Computed values

Cu₄InSb (F-43m), Ge at the Sb position (Ge_Sb), substitution level 1/4 | r2SCAN+SOC (remark: doubtful) | energy of substitution 0.0 eV
Ni6Fe4CoPt (P1) | EAM (force field) | shear sound speed (polycrystalline) 2.346 km/s | θ_D from elastic constants 350.6 K
ordered Ge₀.₇₅Si₀.₂₅ (Pmm2), (010) surface plane, 6.5 Å film with H-terminated surfaces | HSE06 | distance between the slab's top and bottom atomic planes, not counting H 4.016 Å | minimum interatomic distance excluding H atoms 2.367 Å
HfZrCS (P-3m1), neutral S antisite on the C site (S_C) (next to 6 Zr), 32 atoms/cell | r2SCAN | average outward relaxation of the first-neighbor shell around the defect 0.145 Å | maximum host-atom displacement 0.147 Å
V₂CrCo (P4/mmm), (110) surface plane, film 4.1 angstroms in thickness | PBEsol+SOC | net magnetization 0.1 Bohr magnetons per atom
tetragonal barium dioxide, (100) surface plane, film 15.1 angstroms in thickness | r2SCAN | ionization potential (IP) 3.7 eV
Ba₆PdAu₂Ag (R3) | HSE06 | D(E) averaged from about 0.4 eV below to about 0.4 eV above E_F 0.558 states/eV per atom
InSnI₃ (R-3) | EV93 | harmonic mean of the directional hole effective masses 0.489 m₀
W₃Si₄ (I4/mmm), (100) surface plane, film 4.8 angstroms in thickness | r2SCAN | electron work function 4.6 eV
lead sulphide (P6₃/mmc) | r2SCAN | VRH shear modulus G 27.44 GPa | Hill-averaged Young's modulus 70.83 GPa | elastic stiffness constant C11 77.60 GPa | elastic stiffness constant C12 38.46 GPa | elastic stiffness constant C13 42.53 GPa | elastic stiffness constant C33 114.9 GPa; vs experimental value: PbS (Fm-3m): Young's modulus 68.95 GPa (polycrystal, resonant ultrasound spectroscopy); PbS (cubic, Fm-3m): shear modulus 33 GPa (polycrystal, 293 K, isotropic average from single-crystal data)
AgZn₂AlSe₄ (Fmm2) | PBEsol | harmonic mean of the directional hole effective masses 0.269 m₀
MnVP₂O₈F₂ (P-1), neutral native O interstitial (Oᵢ), 28-atom simulation cell, with respect to the elemental phases | HSE06 | E_f 2.2 eV